A (100)-oriented surface of SrSmFeO₄ (Aem2, #39) was studied in r2SCAN+U (remark: 4f levels left out), where its IP equals 5.31 eV.
The (10-11) surface of SrCaAg2As2 (P-3m1) was studied in r2SCAN+rVV10, where its IP equals 3.04 eV.
The (0001) surface of TlScSe2 (R-3m) was studied in r2SCAN+rVV10, where its IP equals 3.97 eV.
Within r2SCAN meta-GGA, a (100)-oriented surface of CdAl₃Sb₄ (I-42m, #121) is found to have an IP of 5.07 eV.
Within r2SCAN meta-GGA, the (110) surface of NaFeS2 (Pna21) is found to have an IP of 5.32 eV.
The (11-1) surface of Rb3MoN3 (C2/m) was studied in r2SCAN meta-GGA, where its IP equals 2.09 eV.
Within r2SCAN meta-GGA, a (010)-oriented surface of ZnAl₃As₃S (Pmn2₁, #31) is found to have an IP of 5.41 eV.
Within r2SCAN meta-GGA, a (110)-oriented surface of BeB₂CN₄ (I-42m, #121) is found to have an IP of 5.60 eV.